Formula  Space group  Functional  Average imaginary part of the interband relative permittivity (800–2500 nm)
Cs2Rb4Au2O  I4/mmm  DFT-r2SCAN  6.0